epitaxial Pd film lattice-matched in plane to bare cubic TaN(100)
functional: RPBE
remark: the same calculation in r2SCAN+rVV10 missed its lab check on wetting; depends on the slab's thickness, as the crystal is unstable; includes a change of the substrate itself; a soft, vacancy-free slab, unlike the real crystal; the slab's layers can slide, which moves energies by 0.2 eV
adsorption energy per atom of the first monolayer, free-atom reference (positive = exothermic): 3.17 eV